| compound | space group | system | functional | remark | result | measured |
|---|---|---|---|---|---|---|
| tetragonal AlBe2AgTe4 | I-4 | - | G0W0 with spin-orbit coupling | - | calculated electronic band gap 2.5 eV | - |
| Cu$_4$ScO$_5$ | I4/m, tetragonal | - | r2SCAN+rVV10 | - | mass per unit volume 6.49 g/cm^3; E$_{hull}$ (compound itself excluded from the hull) 174 meV atom⁻¹; cohesive energy E$_c$ 4.86 eV per atom; density of states at the Fermi level 0.34 per eV per atom | - |
| orthorhombic CsPbCl3 | Pnma | - | r2SCAN meta-GGA | - | optical dielectric constant calculated with r2SCAN 3.52 | - |
| BaSr$_4$Zn$_2$TiN$_6$ | P4/nmm, tetragonal | - | r2SCAN meta-GGA | - | G 38 GPa; Young's modulus 98 GPa | - |
| Mn$_{20}$Co$_{59}$ | I-4, tetragonal | - | r2SCAN meta-GGA | - | maximum local moment m$_{max}$ 3.47 Bohr magnetons; saturation magnetisation μ_0M_s 2.29 T; Fermi-level spin polarization magnitude 52 %; magnetic energy difference ΔE = E$_{other}$ − E$_{FM}$ (lowest-energy other order) 49 meV per magnetic atom | - |
| Al$_2$WO$_6$ | P-31m, trigonal | (0001) slab | r2SCAN meta-GGA | - | valence band maximum below the vacuum level 9.2 eV | - |
| MoFeSi | F-43m, cubic | (100) slab, no spin | r2SCAN meta-GGA | - | surface energy σ 3.3 J/m² | - |
| BaMo$_3$O$_{10}$ (barium trimolybdate) | P2$_1$/c, monoclinic | - | r2SCAN meta-GGA | - | bulk modulus K 51 GPa | - |
| LaSc$_3$Se$_6$ | P2$_1$/m, monoclinic | (10-1) slab | r2SCAN meta-GGA | - | surface energy σ 0.6 J/m² | - |
| Ba$_2$HfTaO$_6$ | Fm-3m, cubic | - | r2SCAN, from the Fermi surface | - | mean intraband plasma frequency 3.59 eV | - |
| Nb3Au2 | I4/mmm | (112) surface | r2SCAN+rVV10 | - | surface energy σ 2.3 J/m² | - |
| bixbyite neodymium oxide | - | - | HSE06 hybrid DFT | - | mass per unit volume 6.50 g/cm^3; E$_{hull}$ (compound itself excluded from the hull) -494 meV atom⁻¹ | density 6490 kg/m³ (cubic) |
| Ba4Cu3O6Se | Im-3m | ion: O, by: vacancy, directions: 3 | a search for hops corrected in HSE06 (with a learned potential, which alone relaxed some or all structures) | - | activation energy for oxygen migration in all three dimensions by the vacancy mechanism, calculated with HSE06 0.53 eV | - |
| Li2Ca2ZnGeAs4 | C2/m | (111) surface | r2SCAN meta-GGA | - | surface energy σ 0.6 J/m² | - |
| TiZn2Al | P4/mmm | - | r2SCAN meta-GGA | - | atomic volume 15 Å^3/atom | - |
| Cu2HgSiS4 | Pmn21 | interstitial H | the study of a defect in HSE06 (with r2SCAN's lattice and size correction) | - | E$_A$ − E$_{VBM}$ of the defect (HSE06) 1.27 eV; depth of the deepest CTL from the closest band edge (HSE06 hybrid functional) 0.43 eV; interstitial H donor level below the CBM (HSE06) 0.43 eV; HSE06 ΔE$_{form}$(H_i, q = +1) at the top of the valence band with the chemical potential taken from H$_2$ gas 0.73 eV | - |
| half-Heusler TaFeSb | - | (111) slab, no spin | r2SCAN meta-GGA | may be polar | surface energy σ 2.2 J/m² | - |
| Mo$_2$N (dimolybdenum nitride) | Cmcm, orthorhombic | (001) slab, slab: large | r2SCAN meta-GGA | - | adsorption energy E$_{ads}$ of H at the r2SCAN level -0.76 eV; adsorption energy E$_{ads}$ of N at the r2SCAN level -1.45 eV; difference in adsorption energies (H minus N) at the r²SCAN level 0.69 eV | - |
| AgNiCo4S8 | F-43m | - | r2SCAN meta-GGA | - | maximum local moment m$_{max}$ 1.03 Bohr magnetons; saturation magnetisation μ_0M_s 0.00 T; Fermi-level spin polarization magnitude 0.00 %; magnetic energy difference ΔE = E$_{other}$ − E$_{FM}$ (lowest-energy other order) -55 meV per magnetic atom | - |
| AlSb (aluminum antimonide) | P4$_2$/mnm, tetragonal | (201) slab | r2SCAN meta-GGA | - | surface energy σ 0.6 J/m² | - |
| Hf12HgTl2Pb4B6Bi3 | Pmm2 | - | r2SCAN+rVV10 | - | mass per unit volume 12.32 g/cm^3; E$_{hull}$ (compound itself excluded from the hull) 10 meV atom⁻¹; cohesive energy E$_c$ 5.63 eV per atom; density of states at the Fermi level 0.30 per eV per atom | - |
| Ac$_4$O$_3$(O$_2$)$_3$ | R3c, rhombohedral | no spin | HSE06 hybrid DFT | - | calculated electronic band gap 4.6 eV | - |
| NiTi$_7$V$_7$O$_{24}$(PO$_4$) | P1, triclinic | - | r2SCAN+U | - | magnetization M 0.0 Bohr magnetons per atom | - |
| Cs$_2$InAlO$_4$ | I-4, tetragonal | - | r2SCAN meta-GGA | - | bulk modulus K 63 GPa | - |
| Rh$_2$In$_2$Sb | P2$_1$/m, monoclinic | - | r2SCAN meta-GGA | - | bulk modulus K 126 GPa | - |
| Ni$_{13}$Pt$_{11}$ | P-3m1, trigonal | - | r2SCAN meta-GGA | - | bulk modulus K 220 GPa | - |
| Sr$_3$Ru$_8$Sb$_8$ | P4/mmm, tetragonal | - | r2SCAN meta-GGA | - | magnetization M 0.0 Bohr magnetons per atom | - |
| Sc$_2$Ti$_6$N$_7$ | Fm-3m, cubic | - | r2SCAN meta-GGA | - | atomic volume 11 Å^3/atom | - |
| Ga(OH)$_2$F | P2$_1$/c, monoclinic | (001) slab | r2SCAN+rVV10 | - | electron affinity χ from a semilocal functional 2.43 eV; VBM depth below vacuum (semi-local functional) 7.25 eV | - |
| Zr$_2$PTe$_2$ | R-3m, rhombohedral | - | r2SCAN+rVV10 | - | bulk modulus K 45 GPa | - |
| O1-CoO2 | P-3m1 | - | r2SCAN+U | - | mass per unit volume 4.80 g/cm^3 | - |
| alpha-NbPt$_3$ | - | - | r2SCAN+rVV10 | - | G 96 GPa; Young's modulus 258 GPa | - |